* CeZnIn in P6$_3$/mmc, No. 194: DFT (r2SCAN) max. atomic-sphere spin moment m$_s$ 1.13 Bohr magnetons
* LaEuCoH$_6$ in F$\bar{4}$3m, No. 216: DFT (r2SCAN) fraction of incident sunlight absorbed by an opaque specimen 73 %, T$_{vis}$ of a 10 nm film 56 %, mean imaginary part of the interband dielectric function from 800 to 2500 nm 7.8
* Ca$_2$Rh$_2$ZnAl in Ibam, No. 72: DFT (r2SCAN) average net Bader charge per Ca atom 1.32 e, average net Bader charge per Rh atom -2.22 e, average net Bader charge per Zn atom 0.08 e, average net Bader charge per Al atom 1.73 e
* WMoSn in I4/mmm, No. 139: DFT (r2SCAN) total DOS at the Fermi energy calculated with SOC 0.26 per eV per atom
* SrCa$_3$Ag$_4$ in P4/mmm, No. 123: DFT (r2SCAN) K$_0$ 37 GPa
* YNiF5 in C2/c: r2SCAN+U shifted to the HSE06 gap optical absorption edge at 1 μm⁻¹ (direct transitions only) 6.60 eV, computed absorption onset energy minus bandgap 0.24 eV, optical absorption edge at 10 μm⁻¹ (direct transitions only) 8.80 eV, absorption coefficient at 589 nm from direct transitions 0.00 per μm, photovoltaic efficiency limit of a 0.5 μm film from direct optical transitions 0.0 %
* double perovskite La$_2$MgGeO$_6$: r2SCAN shifted to the HSE06 gap refractive index extrapolated to infinite wavelength 2.01, high-frequency dielectric constant 4.05, optical constant n at 589 nm 2.05, birefringence Δn at long wavelengths 0.037, refractive-index anisotropy at 589 nm 0.038, Abbe value 46
* GeTeCl in P$\bar{1}$, No. 2: r2SCAN+rVV10 shifted to the HSE06 gap RI at 589 nm (20° from the c axis) 2.81, refractive index at 589 nm for light polarized at 56° to b 2.89, refractive index n at 38° from [100] (λ = 589 nm) 3.38
* Yb$_2$BiO$_2$(AsO$_4$) in Cmc2$_1$, No. 36: DFT (r2SCAN) heat of formation -2.25 eV atom⁻¹
* Zr$_2$GaN in P6$_3$/mmc, No. 194: DFT (r2SCAN) modulus of elasticity in shear 98.7 GPa, elastic modulus (E) 244 GPa, ν 0.24, theoretical density 6.86 g/cm^3, hydrostatic bulk modulus 156 GPa, universal anisotropic index 0.06
* Ra$_4$RhI$_4$ in C2/m, No. 12: r2SCAN+rVV10 ω$_p$ 1.51 eV, rms Fermi velocity ⟨v_F²⟩^(1/2) 3.92 ×10⁵ m/s, product of resistivity and mean free path 84.8 ×10⁻¹⁶ Ω m², smallest principal plasma frequency 0.19 eV, maximum Drude plasma frequency 2.59 eV, ρ × λ (best axis) 28.9 ×10⁻¹⁶ Ω m²
* Rb$_2$TcBrCl$_5$ in I4mm, No. 107: r2SCAN+rVV10 shifted to the HSE06 gap optical absorption edge at 1 μm⁻¹ (direct transitions only) 3.33 eV, computed absorption onset energy minus bandgap 0.18 eV, optical absorption edge at 10 μm⁻¹ (direct transitions only) 3.37 eV, absorption coefficient at 589 nm from direct transitions 0.00 per μm, photovoltaic efficiency limit of a 0.5 μm film from direct optical transitions 2.0 %
* TiNbGe2Sb2 in P4mm: DFT (r2SCAN) stiffness coefficient c$_{11}$ 216 GPa, stiffness coefficient c$_{12}$ 76.9 GPa, stiffness coefficient c$_{13}$ 59.7 GPa, stiffness coefficient c$_{33}$ 246 GPa, stiffness coefficient c$_{44}$ 89.2 GPa, stiffness coefficient c$_{66}$ 114 GPa
* Ba$_3$InTi$_2$O$_9$ in P$\bar{3}$m1, No. 164: DFT (r2SCAN) Ba 5p orbital occupancy per atom 5.9, mean energy of the filled barium 5p states measured from the Fermi level -10.23 eV, In 5s orbital occupancy per atom 0.5, mean energy of the filled indium 5s states measured from the Fermi level -5.27 eV, In 5p orbital occupancy per atom 0.7, mean energy of the filled indium 5p states measured from the Fermi level -3.38 eV
* Y4GaS2 in Cmcm: DFT (r2SCAN) modulus of elasticity in shear 40.8 GPa, elastic modulus (E) 104 GPa, ν 0.28, theoretical density 4.82 g/cm^3, hydrostatic bulk modulus 77.9 GPa, universal anisotropic index 0.65
* Mg$_4$TiTa$_3$N$_8$ in R$\bar{3}$m, No. 166: DFT (r2SCAN) (remark: metallic, and in good metals electrons carry most of the heat) B/G ratio 1.38, compressional wave velocity 7.46 km/s, transverse elastic wave velocity v$_t$ 4.53 km/s, average sound speed v$_{avg}$ 5.01 km/s, T$_{Debye}$ 687 K, minimum lattice thermal conductivity 2.0 W/(m·K)
* Ni12Ge3Si in P4/mmm: DFT (r2SCAN) stiffness coefficient c$_{11}$ 315 GPa, stiffness coefficient c$_{12}$ 174 GPa, stiffness coefficient c$_{13}$ 174 GPa, stiffness coefficient c$_{33}$ 316 GPa, stiffness coefficient c$_{44}$ 126 GPa, stiffness coefficient c$_{66}$ 127 GPa
* gamma-In2S3 in P-3m1: r2SCAN+rVV10 B/G ratio 1.92, compressional wave velocity 3.80 km/s, transverse elastic wave velocity v$_t$ 2.11 km/s, average sound speed v$_{avg}$ 2.35 km/s, T$_{Debye}$ 247 K, minimum lattice thermal conductivity 0.56 W/(m·K)
* FeGeF$_6$ in P$\bar{1}$, No. 2: r2SCAN+U shifted to the HSE06 gap optical absorption edge at 1 μm⁻¹ (direct transitions only) 4.84 eV, computed absorption onset energy minus bandgap 1.27 eV, optical absorption edge at 10 μm⁻¹ (direct transitions only) 7.79 eV, absorption coefficient at 589 nm from direct transitions 0.00 per μm, photovoltaic efficiency limit of a 0.5 μm film from direct optical transitions 0.0 %
* Ca$_2$ZnMoN$_4$ in Pmn2$_1$, No. 31: DFT (r2SCAN) Zn 3d orbital occupancy per atom 9.9, VBM-referenced center of mass of the occupied Zn 3d partial DOS -5.51 eV, Mo 4d orbital occupancy per atom 3.8, VBM-referenced center of mass of the occupied Mo 4d partial DOS -3.28 eV, N 2p orbital occupancy per atom 4.4, VBM-referenced center of mass of the occupied N 2p partial DOS -1.88 eV
* Na2TlMnO4 in P2/m: r2SCAN+U E above hull 79 meV/atom, theoretical density 6.32 g/cm^3, SOC-corrected formation energy -1.578 eV atom⁻¹
* Ca$_4$NiAu in C2/c, No. 15: DFT (r2SCAN) Ca 3d projected DOS at the Fermi level (states/eV per Ca atom) 0.42, Ni 3d projected DOS at the Fermi level (states/eV per Ni atom) 0.28, Au 5d projected DOS at the Fermi level (states/eV per Au atom) 0.031
* Li$_6$Tl$_3$In in P2$_1$/m, No. 11: DFT (r2SCAN) In 5p orbital occupancy per atom 2.5, mean energy of the filled indium 5p states measured from the Fermi level -1.89 eV
* C$_6$H$_{10}$N$_8$S$_2$ in C2/c, No. 15: r2SCAN+rVV10 shifted to the HSE06 gap RI at 589 nm (36° from the c axis) 1.58, refractive index n at 38° from [100] (λ = 589 nm) 1.89, refractive index at 589 nm for light polarized at 5° to b 1.90
* CaPd$_6$Ga$_{12}$ in R$\bar{3}$m, No. 166: DFT (r2SCAN) Ca 3d projected DOS at the Fermi level (states/eV per Ca atom) 0.12, Pd 4d projected DOS at the Fermi level (states/eV per Pd atom) 0.11, Ga 4s projected DOS at the Fermi level (states/eV per Ga atom) 0.059, Ga 4p projected DOS at the Fermi level (states/eV per Ga atom) 0.17
* PdRhTiSe4 in Cm: DFT (r2SCAN) bare intraband plasma frequency ħω_p 2.71 eV, lowest principal unscreened plasma frequency 2.04 eV, energy of the lowest plasmon mode 20.06 eV, fraction of incident sunlight absorbed by an opaque specimen 50 %, T$_{vis}$ of a 10 nm film 31 %, spectral width of the hyperbolic regime 0.00 eV
* LaMg4Ag2 in Cmmm: DFT (r2SCAN) heat of formation -0.18 eV atom⁻¹
* YIn$_2$F$_4$ in I4/mmm, No. 139: DFT (r2SCAN) bare intraband plasma frequency ħω_p 4.65 eV, lowest principal unscreened plasma frequency 0.04 eV, energy of the lowest plasmon mode 4.78 eV, interband absorption edge 0.65 eV, width of the transparency window above the plasmon 4.83 eV, plasmonic quality factor −ε$_1$/ε$_2$ at 633 nm 3.7
* C18H16Cl2N4O2S2 in P-1: r2SCAN+rVV10 C 2p orbital occupancy per atom 2.6, VBM-referenced center of mass of the occupied C 2p partial DOS -5.44 eV, H 1s orbital occupancy per atom 0.6, VBM-referenced center of mass of the occupied H 1s partial DOS -6.37 eV, O 2p orbital occupancy per atom 4.6, VBM-referenced center of mass of the occupied O 2p partial DOS -3.70 eV
* Ti2MnRh9 in P4/mmm: DFT (r2SCAN) Ti 3d orbital occupancy per atom 2.7, mean energy of the filled titanium 3d states measured from the Fermi level -2.46 eV, Mn 3d orbital occupancy per atom 5.5, mean energy of the filled manganese 3d states measured from the Fermi level -2.84 eV, Rh 4d orbital occupancy per atom 8.2, mean energy of the filled rhodium 4d states measured from the Fermi level -2.85 eV
* Mg$_8$Rh$_2$Pt in C2/m, No. 12: DFT (r2SCAN) spectral width of the hyperbolic regime 0.00 eV, mean imaginary part of the interband dielectric function from 800 to 2500 nm 38
* SrAg2In5 in Immm: DFT (r2SCAN) average net Bader charge per Sr atom 1.42 e, average net Bader charge per Ag atom -0.65 e, average net Bader charge per In atom -0.02 e